Simulation summary

At the DFT (PBEsol) level, titanium impurity at the CSL Σ9 (221)[11̄0] symmetric tilt boundary in fcc copper (solute concentration at the boundary of 1 atom/0.77 nm²) (remark: only its sign in r2SCAN was checked against measurements) shows a Δ(2γ_int) per solute atom in the Rice-Wang model, solute at its most stable site on either fracture surface (negative = embrittling) of -0.02 eV. At the DFT (PBEsol) level, Re at the Σ7 (321)[-111] symmetric tilt grain boundary in bcc Mo (one solute atom per 0.93 nm²) (remark: only its sign in r2SCAN was checked against measurements) shows a Rice-Wang change in cleavage work per impurity atom (negative when embrittling), impurity left in place on cleavage of 0.38 eV.